| crystal | symmetry | theory | average volume per atom [Å³ per atom] |
|---|---|---|---|
| TiMo2Mn | F-43m, #216 | DFT-r2SCAN | 14.3 |